Rb2KInI2Br2 (P2/m)
functional: DFT-r2SCAN
mean electron mass: 0.53 electron masses

KIrSe2 (P-3m1)
functional: DFT-HSE06
mean electron mass: 0.36 electron masses